Simulation summary

DFT-r2SCAN run on a-Ga-Zn-O (cation ratio Ga:Zn = 2:1), Ga atom (with a share of the trapped electrons; neighbours O at 1.90, 1.92 and 1.94 Å; nearest metal Zn at 2.35 Å; 1.39 Å from the defect) at an O vacancy with one H 4.1 Å away (charge -1; as H on metal; the missing O was bonded to 2 Ga and 1 Zn; the metals nearest to the vacant site are Zn at 1.3 Å, Ga at 1.4 Å, Ga at 2.5 Å, Ga at 3.3 Å and Ga at 3.7 Å) (remark: not checked against measurements; a learned potential made the glass; metals trap two of the electrons; includes a lasting rearrangement of the glass; without the cell's charged background, about 0.2 eV higher per unit of positive charge; with the core hole its sign may differ) finished: initial-state Ga 1s core-level binding energy shift relative to the Ga average in the defect-free film = -0.62 eV, defect-induced initial-state shift in the Ga 1s binding energy of the same atom = -0.58 eV
harmonic transition-state theory on rev-vdW-DF2 run on surface reaction CCCHCHCC_ads → CCHCHCC_ads + C_ads over Rh(100) (remark: this method missed its lab check on barriers) finished: decadic logarithm of the forward rate coefficient in s⁻¹ at 200 °C = 0.1, decadic logarithm of the forward rate coefficient in s⁻¹ at 300 °C = 2.5, decadic logarithm of the forward rate coefficient in s⁻¹ at 400 °C = 4.2, log10(k_rev/s⁻¹) at 300 °C, per site at unit coverages = -0.1
HSE06-D3(BJ)//r2SCAN+rVV10 run on monoclinic HfO2(-111) ALD starting surface with 2.3 terminal hydroxyls and 2.3 bridging hydroxyls (OH) per nm², reaction O-H* + SiMe3(NHSiMe3) → O-SiMe3* + SiMe3(NH2) (first ligand exchange), surface cell area 1.31 nm² (remark: not checked against measurements; a more strongly bound state lies off this path) finished: adsorption energy of the reactant before it reacts (negative values mean binding) = -1.33 eV
r2SCAN with HSE06 band edges run on alpha-aluminium trifluoride, Er-on-Al substitution, Δμ_Er = 0 eV, Δμ_Al = 0 eV, relative to the elemental phases (remark: not converged with the cell's size; the guest's 4f shell is frozen; not checked against measurements) finished: formation energy E_f of the defect with charge 0 for a Fermi level at the top of the valence band = -0.72 eV, formation energy for E_F in the middle of the band gap = -0.72 eV
r2SCAN+rVV10 run on free-standing (-111) slab of monoclinic (P21/c) ZrO2 with 6 cation layers, bare, doped with 1 Ta for Zr and 1 N for O per 44 Å² cell, dopants in the middle layers (remark: not checked against measurements; the k-mesh can miss a band edge) finished: depth of the valence band maximum below the higher of the two surface vacuum levels = 6.85 eV, ionization potential (IP) at the face with the lower vacuum level = 6.72 eV, higher-vacuum-level-side electron affinity = 3.11 eV, χ (surface with lower E_vac) = 2.98 eV, calculated energy band gap (counting any surface states) = 3.74 eV
PBE0-D3(BJ) on r2SCAN+rVV10 geometries run on a-SiC:H (42 at.% H, Si40C44H60), reaction Si-CH3 + HBr → Si-Br + CH4 of one molecule with one Si-CH3 bond, at one 1.89 Å bond picked as typical, with the attacked Si bonded to 3 C and 1 Si, and the leaving C to 3 H and 1 Si at angles of 107°, 107° and 119° to the bond (remark: barely checked against measurements; the glass is a bond-switching model; probably about 0.2 eV too low, to judge by coupled cluster on molecules; the highest of 2 saddles) finished: E(TS) − E(free molecule) − E(empty glass) = 1.22 eV, reaction barrier measured from the molecule's most stable state beside the bond = 1.83 eV
LAK on r2SCAN geometries run on amorphous In-Ga-Zn oxide (In:Ga:Zn = 1:1:2), In atom (bonded to 6 O; 2.66 Å from the defect) at interstitial H (charge +1; as a hydroxyl; nearest metals Zn at 2.4 Å, Zn at 2.4 Å, Zn at 2.5 Å, In at 2.7 Å and Zn at 2.8 Å) (remark: such values missed their lab check, which had only other elements; a learned potential made the glass; includes a lasting rearrangement of the glass) finished: nuclear quadrupole interaction constant C_Q(¹¹⁵In) = -248 MHz
DFT-HSE06 run on hexagonal boron nitride, N-B pair (N_B–B_N), at the measured lattice, charge -1, spin 1/2, about C1 symmetry, nucleus: B with 3 N at 1.41 to 1.43 Å, 2.37 Å from the atom with the most spin (remark: this charge is never the stable one) finished: ¹¹B nuclear quadrupole coupling eQV_zz/h = 3.70 MHz, asymmetry parameter η = 0.05, integrated spin magnetization in the atom's Voronoi volume = 0.034 electrons, s contribution to the site's PAW-sphere spin magnetisation = 0.001 electrons, integrated p spin density inside the atomic PAW sphere = 0.019 electrons